| crystal | space group | case | functional | single-crystal elastic constant C33 [GPa] | single-crystal elastic constant C44 [GPa] | strain energy per atom [meV/atom] | average in-plane normal stress (+ tensile, − compressive) [GPa] | VRH Poisson's ratio | polycrystalline longitudinal sound velocity [km s⁻¹] |
|---|---|---|---|---|---|---|---|---|---|
| ScInN2 | R3m | -1.6% biaxial strain in the (0001) plane | PBEsol | 252.7 | 29.69 | 6.678 | -4.524 | 0.370 | 6.294 |